{"compound": "amorphous HfO2 with 6.7 F per nm²", "system": "ligand transfer F* + Si(CH3)4 → CH3* + SiF(CH3)3, which hands CH3 to a top Hf atom (originally bonded to 5 F and 1 O), 1.19 nm² cell", "method": "r2SCAN+rVV10", "remark": "one patch of a glass that a learned potential made; the surface is metastable, as it has a lower form", "Bader atomic charge of the reacting hafnium atom in the transition-state structure [e]": 2.78, "Bader atomic charge of the reacting fluorine atom in the transition-state structure [e]": -0.84, "Bader atomic charge of the reacting silicon atom in the transition-state structure [e]": 2.93, "Bader atomic charge of the reacting carbon atom in the transition-state structure [e]": -0.61}